Simulation summary

With PBEsol, we obtain for the band of the antisymmetric Ir-C stretch of CH bonded to two C and Ir (mixed with the rock of CH2 bonded to two C; the lower in wavenumber of 2 such; one mode per cell) at the reacting site after the step O-H* + Ir(EtCp)(cod) → O-Ir(cod)* + EtCpH (cod = 1,5-cyclooctadiene) on SiO2(101) (α-cristobalite, 4.9 single silanols/nm²) (simulation cell of 1.6 nm²) (remark: not checked against measurements; another conformer than in r2SCAN+rVV10; the product may have lower forms; rough, from few k-points) an integrated IR absorption intensity per cell, summed over both in-plane polarisations of 3.3 km/mol.